Computed values

compound  symmetry  case  functional  remark  result
Mg2Zn3SSe4  R3m  -  PBEsol  -  hole eff. mass (directional harmonic avg.) 0.304 m₀; Hill-averaged shear modulus GH 22.07 GPa; Young's modulus (Voigt–Reuss–Hill average) 58.88 GPa; elastic constant C11 96.04 GPa; elastic constant C12 43.62 GPa
Rb2VCl3F  Immm, orthorhombic  -  HSE06  not the ground state  magnetic moment per atom 0.43 μB per atom
ordered CsYMg0.5Zn0.5Se3  Amm2, orthorhombic  -  PBEsol  -  low-frequency dielectric constant 11.7
Mo2C  P-3m1, trigonal  -  PBEsol+DMFT  -  largest long-lived d-shell local moment in the paramagnetic state 0.080 μB; largest unscreened (instantaneous) d-shell local moment 1.749 μB; quasiparticle mass renormalization 1.107
ordered Mg0.2Cd0.8Te0.2S0.8  Imm2, orthorhombic  -  r2SCAN  -  mean interatomic distance between sulfur and its 4 nearest neighbouring atoms 2.546 Å
Si2CGe  P-4m2, tetragonal  under uniaxial strain of -1% in the [100] direction  r2SCAN  -  lattice constant c 9.969 Å; density ρ 3.898 g/cm3; ⟨dNN⟩ 2.104 Å; shortest Ge–neighbor distance in the first coordination shell 2.285 Å; longest Ge bond length in the first coordination shell 2.302 Å; average Poisson strain 0.219 %
ordered Cd0.2Zn0.8Se0.8Te0.2  Cm, monoclinic  -  r2SCAN  -  formation energy from the elements -0.76 eV per atom
VW2NbSi4  Pmm2, orthorhombic  -  r2SCAN  -  density of states within about 0.2 eV of the Fermi energy 0.494 states/eV per atom
GeGa2O4  Ama2, orthorhombic  -  HSE06  -  theoretical band-gap energy 4.65 eV
CoPtSi4  P4/mmm, tetragonal  -  HSEsol  doubtful  density of states within about 0.4 eV of the Fermi energy 0.215 states/eV per atom
In4Al2AsSb5  P3m1, trigonal  (0001) biaxial strain, ε∥ = +2%, ε⊥ = 0  HISS  -  theoretical band-gap energy 0.48 eV
AgTaNb2W4  C2/m, monoclinic  -  PET-OMat-S (machine-learned potential)  -  formation energy from the elements 0.22 eV per atom
Cs2InScS4  P-3m1, trigonal  -  HSE06  -  theoretical band-gap energy 2.95 eV
CdPt2Si2  C2/m  on the lattice of MgPt2Si2  r2SCAN  -  ⟨dNN⟩ 2.494 Å; average Cd-site bond length (18 nearest neighbors) 3.221 Å
Bi3O4I  P4/mmm, tetragonal  -  PBEsol  -  formation energy from the elements -1.26 eV per atom
CuSnPTe  R3m, rhombohedral  fixed CuSnAsTe cell  r2SCAN  -  wavenumber of the lowest-lying optical phonon at the Brillouin zone centre (negative if imaginary) 49.14 1/cm